Formula, Space group, Case, Method, Remark, Result
DyP, Fm3̄m, "(110)-oriented surface, terminated by DyP over DyP", r²SCAN, -, tensile surface stress τ averaged over in-plane directions 0.9 N/m
Hf₃Ni₄Sb₄, I4̄2m, "(101)-oriented surface, terminated by a half layer of Sb over Ni", r²SCAN, -, E_surf 1.62 J m-2
ScZr₆Co₂, Immm, "V_Zr⁰ defect, site 8n at 0.31 0.2 0, Zr-rich", r²SCAN, ends as Sc on Zr's site beside a vacancy of Sc, energy of formation 1.02 eV
c-Si, -, (Zn_Si + Zn_Si) complex, HSE, -, M_tot (q = +1) 1 μ_B; M_tot (q = -1) 1 μ_B; M_tot (q = -2) 0 μ_B
GaVO₄, Cmcm, "F_O defect, site 8f at 0 0.24 0.03, in the growth that favours it most", r2SCAN with HSE06 band edges, further charges may be stable, energy of defect formation with the Fermi level at the gap centre 0.35 eV
Sc₂Se₂S, C2/m, N_Se defect, r2SCAN with HSE06 band edges, -, acceptor ionization energy (0/−) 0.01 eV; (0/−) level's depth below the conduction band minimum 1.52 eV
Ag₂CdSnTe₄, I4̄2m, -, r2SCAN+rVV10, -, volume 33.3 Å³ per atom
TiSn₃O₈, Immm, -, r²SCAN, -, volume 11.7 Å³ per atom
Sr₂CdWO₆, P2₁/c, "(010)-oriented surface, terminated by O over O, from the bulk band edges", HSE, -, ionization energy 7.23 eV
YFe2Ge2, I4/mmm, "(103) surface, ending in Fe over Ge", r²SCAN, -, work function Φ 4.03 eV
Ba₉Sn₃N₂, P3̄m1, "(101̄1)-oriented surface, terminated by a half layer of Ba₆N₂ over Ba", r²SCAN, -, work function Φ 2.06 eV
Hf2Al, I4/mcm, "(100) surface, ending in half a plane of Al over Hf", r²SCAN, -, tensile surface stress τ averaged over in-plane directions 2.1 N/m